DFT results

| Crystal | Symmetry | System | Functional | Remark | Magnetic moment per atom [μB/atom] |
|---|---|---|---|---|---|
| cubic Ni3Ge3Si4 | Im-3m, #229 | - | GGA-PBE | - | 0.00 |
| MoSn3S8 | R-3m | -3.6% biaxial strain in the (11-20) plane, other dimensions held | RPBE | doubtful: the run may have ended in a false, metastable or unconverged electronic or spin state | 0.00 |
| LaSc2RuO6 | R3 | - | r²SCAN | - | 0.10 |
| cubic manganese gallium nitride (Mn3GaN) | Pm-3m, #221 | - | r²SCAN | - | 1.69 |